At the diffusion Monte Carlo on cohesion (with LDA's fixed nodes, against r2SCAN) level, BN (#194) shows a correction by diffusion Monte Carlo to the cohesive energy of -0.02 eV per atom.

According to diffusion Monte Carlo on cohesion (with LDA's fixed nodes, against r2SCAN), CaNaP (#216) has a correction by diffusion Monte Carlo to the cohesive energy of -0.14 eV per atom.

At the diffusion Monte Carlo on cohesion (with LDA's fixed nodes, against r2SCAN) level, wurtzite-derived Mg₂PN₃ shows a correction by diffusion Monte Carlo to the cohesive energy of -0.02 eV per atom.

According to diffusion Monte Carlo on cohesion (with LDA's fixed nodes, against r2SCAN), MgS2O7 (P-1) has a correction by diffusion Monte Carlo to the cohesive energy of -0.10 eV per atom.

At the diffusion Monte Carlo on cohesion (with LDA's fixed nodes, against r2SCAN) level, ordered Cs₀.₅Na₀.₅B₅O₉H₂ (#7) shows a correction by diffusion Monte Carlo to the cohesive energy of -0.01 eV per atom.

According to diffusion Monte Carlo on cohesion (with LDA's fixed nodes, against r2SCAN+rVV10), Mg4TeSe3 (R-3m) has a correction by diffusion Monte Carlo to the cohesive energy of -0.14 eV per atom.

At the diffusion Monte Carlo on cohesion (with LDA's fixed nodes, against r2SCAN) level, Al₄SiC₄ (#62) shows a correction by diffusion Monte Carlo to the cohesive energy of -0.01 eV per atom.

According to diffusion Monte Carlo on cohesion (with LDA's fixed nodes, against r2SCAN), SiP (#160) has a correction by diffusion Monte Carlo to the cohesive energy of -0.02 eV per atom.

According to diffusion Monte Carlo on cohesion (with LDA's fixed nodes, against r2SCAN), BaSi₇N₁₀ (#7) has a correction by diffusion Monte Carlo to the cohesive energy of 0.03 eV per atom.

According to diffusion Monte Carlo on cohesion (with LDA's fixed nodes, against r2SCAN+rVV10), LiB₆C (#38) has a correction by diffusion Monte Carlo to the cohesive energy of -0.23 eV per atom.